TiNi15Cu14H16 (P4) was studied in DFT-r2SCAN, where its modulus of rigidity (G) equals 67 GPa and its modulus of elasticity equals 179 GPa. Ti3CuAu2 (P4/nmm, No. 129) was studied in DFT-r2SCAN, where its modulus of rigidity (G) equals 68 GPa and its modulus of elasticity equals 178 GPa.